Calculations on S_Si substitutional defect at the coincidence-site interface of tetragonal-phase MoSi₂(110) and Ti-terminated TiN(111) (interfacial solute density of one atom per 0.71 nm², 4:9 surface cells in coincidence at 0.1°, TiN side strained by 0.9% and 0.6%) with r2SCAN (remark: not checked against measurements; an idealized interface, with no sites tried inside the TiN; the conductor would break within itself first) yield an E_seg^FS, substitutional solute from bulk MoSi₂ to the MoSi₂ fracture surface (negative = bound) of -2.57 eV.
Calculations on Cu in place of Mo at the coincidence heterointerface of tetragonal MoSi₂(110) and pure Ti(0001) (area per solute 0.71 nm², surface cell ratio 4:9, relative rotation 0.1°, residual Ti strain 2.8% / 2.5%) with r2SCAN (remark: not checked against measurements; an idealized interface, with no sites tried inside the Ti; the conductor would break within itself first) yield an E_seg^FS, substitutional solute from bulk MoSi₂ to the MoSi₂ fracture surface (negative = bound) of -3.03 eV.